Simulation summary

1. ScZr2Ni2 (space group P4/mbm), (100) surface, 10.9 Å film: GGA-PBEsol surface formation energy 1.83 J m-2
2. AlIn$_{2}$AsSb$_{2}$ (space group I$\bar{4}$m2), (100) face, 6.6 Å slab: HSE06 IP 5.06 eV
3. Nb$_{12}$TaSb$_{3}$ (space group Pmmm): WC density of states within about 0.4 eV of the Fermi energy 0.780 states/eV per atom
4. PtRu$_{2}$Sc$_{3}$ (space group P$\bar{3}$m1), neutral Ru antisite on the Sc site (RuSc) (next to 4 Pt and 4 Ru), 36-atom cell, μ$_{i}$ = μ$_{i}$(pure element): r²SCAN formation energy 3.07 eV
5. Ge$_{6}$SiC (space group R3m), (11$\bar{2}$0) face, 3.8 Å slab: HISS (remark: doubtful: this k-mesh is coarse for a metal) EA 4.28 eV
6. RuScK$_{2}$O$_{6}$ (space group Fm$\bar{3}$m), Ca substitutional on Sc (CaSc), 1/4 substitution: AM05 (remark: doubtful: it includes the strain energy of another functional's geometry) ΔE$_{sub}$ 3.08 eV
7. AgLi$_{2}$AsS$_{4}$ (space group I$\bar{4}$2m): GGA-PBEsol a 5.549 angstrom, mass density 3.322 g/cm^3, avg. NN distance r$_{NN}$ 2.282 angstrom, mean interatomic distance between sulfur and its 4 nearest neighbouring atoms 2.369 angstrom
8. IrHfGe (space group Pnma), (100) face, 9.7 Å slab: r²SCAN avg. NN distance r$_{NN}$ 2.500 angstrom, slab thickness between the outermost nuclei 8.670 angstrom, shortest interatomic distance 2.396 angstrom
9. FeBa$_{3}$N$_{3}$ (space group P6$_{3}$/m), S substitutional on N (SN), 1/12 substitution: HSE06 (remark: doubtful: the run may have ended in a false, metastable or unconverged electronic or spin state) density of states within about 0.4 eV of the Fermi energy 0.091 states/eV per atom, electron spin polarization in an energy window around E$_{F}$ -10.87 %, highest spin magnetic moment among all atomic sites 1.838 μ_B
10. Pd$_{5}$ScTe (space group P4/mmm), Se substitutional on Te (SeTe), 1/4 substitution: MACE-MPA-0 (machine-learned potential) ΔE$_{sub}$ 0.33 eV
11. Te$_{6}$AsP$_{7}$ (space group Pm): HSE06+D3(BJ) computed E$_{g}$ 0.00 eV
12. MnMgP (space group P4/nmm): HSE06 computed E$_{g}$ 0.00 eV